First-principles data

## ZnSbAsO in P4/nmm, at 3 GPa
DFT-r2SCAN results
(V − V0)/V0: -3.396 %

## ReMnPt4Ga2 in R-3m, at 1.5 GPa
DFT-PBEsol results
remark: doubtful: the cell may not be fully relaxed
(V − V0)/V0: -0.483 %

## Ca2Ni6P5 in I4/mmm, at 4 GPa
DFT-PBEsol results
(V − V0)/V0: -2.568 %

## In2GaAlS6 in P-6m2, at 4 GPa
DFT-PBEsol results
(V − V0)/V0: -4.280 %